{"compound": "lithium barium phosphide (LiBaP)", "space_group": "P6₃/mmc, No. 194", "system": "(101̄0) surface", "method": "r²SCAN", "remark": "on (10−10), C next to Ba and Li, H to Ba, Li and P", "activation barrier E_a for CH₄(ads) dissociation calculated with the r2SCAN functional [eV]": 1.11, "activation barrier E_a for dissociative adsorption of CH₄(g) calculated with the r2SCAN functional [eV]": 0.967, "transition-state (TS) energy for CH₄ splitting at the r2SCAN level [eV]": 0.97}
{"compound": "Chevrel phase CaMo₆S₈(112̄0) surface", "method": "r²SCAN", "remark": "on (11−20), C next to Mo, H to Mo and S", "activation barrier E_a for CH₄(ads) dissociation calculated with the r2SCAN functional [eV]": 1.52, "activation barrier E_a for dissociative adsorption of CH₄(g) calculated with the r2SCAN functional [eV]": 1.266, "transition-state (TS) energy for CH₄ splitting at the r2SCAN level [eV]": 1.27}
{"compound": "HfZr₃CN₃(100) surface", "space_group": "Pm3̄m, No. 221", "method": "r²SCAN", "remark": "on the Zr2CN side of (100), C next to Zr, H to C and Zr", "activation barrier E_a for CH₄(ads) dissociation calculated with the r2SCAN functional [eV]": 1.12, "activation barrier E_a for dissociative adsorption of CH₄(g) calculated with the r2SCAN functional [eV]": 1.006, "transition-state (TS) energy for CH₄ splitting at the r2SCAN level [eV]": 1.01}
{"compound": "Er3CuGa3", "space_group": "C2/m", "system": "(20-1) surface", "method": "r²SCAN", "remark": "on (20−1), C next to Er, H to Er and Ga", "activation barrier E_a for CH₄(ads) dissociation calculated with the r2SCAN functional [eV]": 1.07, "activation barrier E_a for dissociative adsorption of CH₄(g) calculated with the r2SCAN functional [eV]": 0.867, "r2SCAN final-state (FS) energy of CH₄ split into neighbouring adsorbates [eV]": 0.13, "transition-state (TS) energy for CH₄ splitting at the r2SCAN level [eV]": 0.87}